First-principles data

Crystal, Space group, Method, Result
SrBi2Al2O7, "C2/m, No. 12", "r²SCAN, of the electrons alone, at long wavelengths", refractive index n 2.208; optical anisotropy Δn 0.165
Li2Ti2CO2, R-3m, r2SCAN meta-GGA, cell volume per atom 9.0 Å^3/atom
TiNi2Cu, "Pmmn, No. 59", "r²SCAN, from the Fermi surface", mean plasma energy ħω_p 4.21 eV
BaTaO3, "Pm-3m, No. 221", r²SCAN with the coupling to phonons, r2SCAN Sommerfeld coefficient 3.32 mJ/(mol K²)
sulvanite copper niobium selenide, "P-43m, No. 215", r²SCAN+rVV10, formation energy per atom -0.58 eV/atom
Cu3GaTe2I2, "P-4m2, No. 115", r²SCAN+rVV10, formation energy per atom -0.24 eV/atom
Hf2AuSb3, "P-4m2, No. 115", anisotropic Eliashberg theory in PBEsol, Tc (aniso. Eliashberg) 1.0 K
As2P2S4, "P21/c, No. 14", r2SCAN meta-GGA, formation energy per atom -0.15 eV/atom
RbNaPb2O3, "R32, No. 155", HSE06 hybrid DFT, calculated energy band gap 3.02 eV
dzharkenite (iron diselenide), -, r²SCAN+rVV10, total magnetic moment per atom 0.00 Bohr magnetons per atom
LuIn7P8S32, "I-4, No. 82", r²SCAN+rVV10, cell volume per atom 24.2 Å^3/atom
LaCoBeSi2, "I4mm, No. 107", r2SCAN meta-GGA, calculated density 5.47 g/cm^3; cohesive energy (E_coh) 4.76 eV/atom; total DOS at the Fermi energy 0.557 per eV per atom